DFT results

r²SCAN predicts that Sc6C2O2N in C2/m has a single-crystal elastic constant C44 of 100 GPa, a single-crystal elastic constant C55 of 106 GPa, a single-crystal elastic constant C66 of 120 GPa, a single-crystal elastic constant C15 of 11.7 GPa, a single-crystal elastic constant C25 of -14.3 GPa and a single-crystal elastic constant C35 of -0.8 GPa.